{"formula": "hafnium germanate (HfGeO₄)", "sg": "P4̄m2, tetragonal", "xc": "PBEsol", "theoretical band gap [eV]": 0.8}
{"formula": "MoTeSe", "case": "2D form", "xc": "HSE06", "theoretical band gap [eV]": 1.6}